At the rev-vdW-DF2 level, ordered PbGe0.5Sn0.5 (Pmm2, #25) shows a D(E) averaged from about 0.2 eV below to about 0.2 eV above E_F of 0.265 states/eV per atom.